r2SCAN+rVV10 gives initially clean m-HfO2(001) with 5.7 HF/nm² adsorbed (rearranged structure) (surface unit cell of 1.05 nm²) (remark: a rebuilt layer, which a real surface needn't reach; from a provisional projection) an initial-state average ICOHP of the back bonds to Hf left unbroken, for surface O that gains 1 added H neighbors of -7.19 eV and a bond-averaged ICOHP for intact back bonds from surface O with 1 added H to neighboring Hf, after modification of -4.66 eV.